Calculated properties

a-SiO<sub>2</sub>, surface OH number density = 4.1 per nm², etch step (*O)2SiF(OH) + HF(g) + H2O(g) → (*O)2SiF2 + H2O(g) + H2O(g) (HF replacing OH, with H2O as the proton's relay), initial Si site coordination: 1 F at 1.59 Å + 3 O at 1.59/1.61/1.63 Å, A<sub>cell</sub> = 1.45 nm²
functional: r²SCAN+rVV10
remark: one patch of a glass that a learned potential made; one site of one small amorphous model; the reference surface relaxed to a lower form; the surface is metastable, as it has a lower form
length of the new Si-F bond in the product: 1.58 Å